ferrous molybdate in I-4m2, #119 | r²SCAN+U | V/N: 26.4 Å3/atom